We ran rev-vdW-DF2//r²SCAN+rVV10 on CF2 adsorbed on AlN(10-10), with one NH2 on each top Al and one H on each top N (coverage 1.08 per nm², reacted: CHF2 (with H from the surface, on N)) (remark: not checked against measurements; other products may be lower) and found that its reactive adsorption energy from the gas (negative if exothermic) is -2.92 eV.
When the recoil ejection of Ru from the surface of initially clean Ru(0001) surface with O at a coverage of 7.9 × 10¹⁴ cm⁻² (θ = 0° kick along the outward normal to Ru, 11.2 eV, anchored by 9 Ru-Ru and 2 Ru-O bonds, 1.16 Å below the highest atom, 0.76 nm² cell, 0 K, single trajectory) is calculated with r²SCAN molecular dynamics, the kinetic energy of the Ru along the normal (at 118.82 fs) is 1.34 eV, the kinetic energy of the Ru along the normal (at 154.82 fs) is 0.63 eV and the kinetic energy of the Ru along the normal (at 208.81 fs) is 0.36 eV.
We ran HISS on substitutional vanadium on the zirconium site in m-zirconium oxide (N↑ − N↓ equivalent to 2 μB at q = -1 and 3 μB at q = -2) and found that its mass-weighted displacement ΔQ between the charge states (-1/-2) is 1.99 amu^½ Å and its largest displacement of an atom between the charge states (-1/-2) is 0.21 Å.
When Si-doped 2H-WS2 (P63/mmc) with 2.08% of S sites substituted (7.7×10²⁰ cm⁻³) (neutral dopants periodically arranged in the layered bulk, cell fixed to the undoped r2SCAN+rVV10 one, spin-orbit interaction omitted) is calculated with HSE06 on r²SCAN+rVV10 geometries (remark: not checked against measurements; the valence band edge is ill-defined), the calculated mean energy of the impurity band in the gap (above the valence band edge) is 0.42 eV, the calculated bottom of the impurity band in the gap (above the valence band edge) is 0.37 eV, the calculated top of the impurity band in the gap (above the valence band edge) is 0.60 eV, the filling of the impurity band in the gap is 0.0 %, the share on Si of the impurity band in the gap is 25 % and the share on Si's neighbors of the impurity band in the gap is 23 %.